Formula  System  Functional  Remark  Result
α-cristobalite SiO2(101) with 4.9 single silanols per nm²  band of the antisymmetric Si-O stretch of O bonded to two Si (one mode per cell) at the reacting site before the step O-SiMe3* + SiH2(NEt2)2 → O-SiH2(NEt2)* + SiMe3(NEt2) (earlier: SiMe3(NMe2) binds at O-H and loses NMe2 as HNMe2), 1.6 nm² cell  PBEsol  such values missed their lab check in r2SCAN+rVV10  ν̃_harm 1055 cm⁻¹
hydroxylated monoclinic HfO2(-111), with 2.3 terminal OH and 2.3 bridging OH per nm²  band of the Hf-O stretch of OH bonded to two Hf (mixed with the bend of OH bonded to two Hf; one mode per cell) at the reacting site after the step (O)2HfCl2* + H2O → (O)2HfCl(OH)* + HCl (earlier: HfCl4 binds at O-H and loses Cl as HCl, then the grafted group loses Cl as HCl to another O-H), 1.3 nm² cell  PBEsol  such values missed their lab check in r2SCAN+rVV10; the product may have lower forms  ν̃_harm 596 cm⁻¹
NH₂/NH-terminated β-Si₃N₄(10-10) (4.5 NH₂ nm⁻², 4.5 NH nm⁻²)  band of the symmetric N-H stretch of weakly hydrogen-bonded NH2 bonded to Si (one mode per cell) at the reacting site after the step N-H* + Hf(NMe2)4 → N-Hf(NMe2)3* + HNMe2, 1.3 nm² cell  PBEsol  such values missed their lab check in r2SCAN+rVV10; the product may have lower forms  ν̃_harm 3302 cm⁻¹
silicon (Si)  substitutional boron complexed with the iron interstitial, charge +1, Cs but nearly C3v symmetry, local vibrational mode: the highest of 2  r2SCAN  -  ν_harm 617 cm⁻¹; harmonic wavenumber for a supercell of 64 lattice sites with single-k-point sampling 624 cm⁻¹; harmonic vibrational frequency with the defect's ¹¹B replaced by ¹⁰B 643 cm⁻¹; harmonic frequency with one ²⁸Si atom 2.10 Å from the defect's B replaced by ³⁰Si 616 cm⁻¹